HfMo2O8 (P-31c), Nb on Mo's site / r2SCAN+rVV10 with HSE06 band edges / (+3/+2) thermodynamic transition level above the valence band edge 0.06 eV / (+3/+2) thermodynamic transition level below the conduction band edge 4.61 eV / (+2/+1) thermodynamic transition level above the valence band edge 1.35 eV / (+2/+1) thermodynamic transition level below the conduction band edge 3.31 eV / (+1/-1) thermodynamic transition level above the valence band edge 1.54 eV / (+1/-1) thermodynamic transition level below the conduction band edge 3.13 eV
high-pressure clinoenstatite (MgSiO3) (C2/c), interstitial Si, in the growth that favours it most / r2SCAN with HSE06 band edges / formation energy in the +4 charge state with the Fermi level at the valence band maximum -6.63 eV / formation energy in the +3 charge state with the Fermi level at the valence band maximum -4.32 eV / formation energy in the +2 charge state with the Fermi level at the valence band maximum -0.81 eV / formation energy in the +1 charge state with the Fermi level at the valence band maximum 3.80 eV / formation energy in the 0 charge state with the Fermi level at the valence band maximum 7.81 eV / formation energy in the -1 charge state with the Fermi level at the valence band maximum 12.86 eV
C16H10AgClN2O4 (Pc), (10-2) surface, ending in H over H and C and, on the other side, ending in 2 O over AgHCl / r2SCAN+rVV10 / mean specific surface energy 0.23 J m-2 / tensile surface stress averaged over both faces and all in-plane directions 0.1 N/m
CZTS (Cu2ZnSnS4) (I-42m), lithium substituting for zinc (LiZn), in the growth that favours it most / r2SCAN with HSE06 band edges (remark: further charges may be stable) / formation energy in the -1 charge state with the Fermi level at the valence band maximum 0.84 eV
Cu3Sb0.875As0.125S4 (I-42m), random solid solution / r2SCAN meta-GGA (remark: The semilocal gap was 0.15 eV narrower at other k-points than at the end members' valleys, so the gap is too wide by about that) / mean nearest-neighbor Sb–S bond distance 2.44 angstrom / mean nearest-neighbor As–S bond distance 2.29 angstrom
potassium yttrium tungstate (KYW2O8) (C2/c), (22-1) surface plane, O termination above KWO / r2SCAN meta-GGA / surface formation energy 0.7 J m-2
molybdenum ditelluride (MoTe2) (P-6m2), single Mo ↔ Te site swap, charge: 0 / r2SCAN+rVV10 / formation energy of a close antisite pair 6.04 eV
A15 niobium-germanium, dilute boron substituting for germanium (BGe) / r2SCAN meta-GGA (remark: with a chemical potential of -1.53 eV for the replaced atom) / enthalpy of solution from the pure element 0.70 eV
base-centered orthorhombic (BCO) nitinol, (010) surface plane, Ti termination above Ni / r2SCAN meta-GGA / electron work function 4.0 eV
Sr2GaSiP (P2_1/m), strontium monovacancy (VSr), site 2e at 0.18 0.25 0.4 / r2SCAN+rVV10 with HSE06 band edges (remark: further charges may be stable) / (0/-2) thermodynamic transition level above the valence band edge 0.34 eV / (0/-2) thermodynamic transition level below the conduction band edge 0.10 eV
Hg3Te2Se (Imm2), (130) surface plane, a half layer of Hg termination above Te2Se / r2SCAN+rVV10 / outward displacement of the outermost Hg atoms relative to the slab centre -1.39 angstrom
PrRh2P2 (P4/nmm), (101) surface plane, P termination above Rh / r2SCAN meta-GGA / directionally averaged tensile surface stress 1.0 N/m
IGZO (InGaZnO4) (P2/m), lithium–vacancy complex (LiZn–VGa), an ordered alloy / r2SCAN meta-GGA (remark: the host may rearrange around Li_Zn–v_Ga(-1); Li_Zn–v_Ga can rearrange into a lower defect; the host may rearrange around v_Ga(0); v_Ga can rearrange into a lower defect) / binding energy (> 0 is attractive) for (Li_Zn–V_Ga) (q = -1) formed from Li_Zn (q = -1) + V_Ga (q = 0) 0.46 eV
low-pressure magnesium boron nitride, (11-20) surface plane, Mg3BN3 termination above Mg3BN3, from the bulk band edges / HSE06 hybrid DFT / electron affinity 2.3 eV
TiGeO4 (P2_1/c), titanium monovacancy (VTi) / r2SCAN with HSE06 band edges / luminescence band width at 300 K for capture of an electron by the defect with charge -3 0.61 eV
Co2TaTe6 (C2/m) / r2SCAN+rVV10 / layer exfoliation energy 21.6 meV/Å² / exfoliation energy per atom 81 meV per atom / N(EF) of the monolayer 0.12 per eV per atom / monolayer work function 4.67 eV / layer thickness between outermost atomic planes 3.57 angstrom